Calculated properties

When a neutral tellurium-on-niobium antisite defect (Te_Nb) in 2H-niobium ditelluride (P6₃/mmc, #194) (24-atom cell, Te-rich) is calculated with mBEEF (remark: doubtful: it includes the strain energy of another functional's geometry), the E_f is 1.23 eV.
When Al₂W₅ (R-3m, #166) is calculated with PET-OMat-S (machine-learned potential), the formation enthalpy is 0.07 eV/atom.
We ran HISS+SOC on the (1 0 0) surface plane of ordered Cs₀.₅Rb₀.₅HCl₂ (I422, #97) (14.3 Å film) and found that its theoretical lowest direct band-gap energy E_dir is 6.941 eV.
We ran HSE06 hybrid DFT on the (100) surface of BaMgAu2Ga (I-4m2) (4.4 Å film) (remark: doubtful) and found that its density of electronic states g(E) within roughly 0.2 eV on either side of the Fermi level is 0.353 states/eV per atom.
When Fe₃CoNi₆ (P2₁/m, #11) is calculated with r2SCAN meta-GGA, the density of electronic states g(E) within roughly 0.4 eV on either side of the Fermi level is 0.648 states/eV per atom, the spin polarization near the Fermi level is -58.55 % and the largest single-site spin moment (m_max) is 3.115 μB.
We ran HISS on the (010) surface of Li3Tl2Br5 (C2/m) (4.2 Å film) and found that its ionization potential (IP) is 7.52 eV.
We ran r2SCAN meta-GGA on NaInSe₂ (R-3m, #166) and found that its directionally averaged hole effective mass (harmonic mean) is 0.618 mₑ.
When a sheet of Re2SSe2Te (P-1) (2 layers) is calculated with rVV10, the energy of cleavage is 0.45 J/m^2.
We ran DFT (PBEsol) on Co₄Pd₄PtNi₄ (I4/m, #87) and found that its net magnetic moment μ is 0.90 μB/atom.
When Ir4Pt5 (I4/mmm) is calculated with r2SCAN meta-GGA, the density of electronic states g(E) within roughly 0.2 eV on either side of the Fermi level is 1.519 states/eV per atom.
When lanthanum on the hafnium site (La_Hf) (site 1 of 2) in Hf₂ZrTaS₈ (P2/m, #10) (1 in 4) is calculated with HSE06+D3(BJ), the substitution energy E_sub is 1.40 eV.
When Hf₂AlN (R-3m, #166) is calculated with r2SCAN meta-GGA, the density of electronic states g(E) within roughly 0.4 eV on either side of the Fermi level is 0.330 states/eV per atom.